Simulation summary

Compound; Symmetry; System; Method; Remark; Substitution energy [eV]
gallium selenide GaSe; P-6m2; rhodium on the gallium site (site 1 of 2), 1 in 16; TM; doubtful: it includes the strain energy of another functional's geometry; 2.16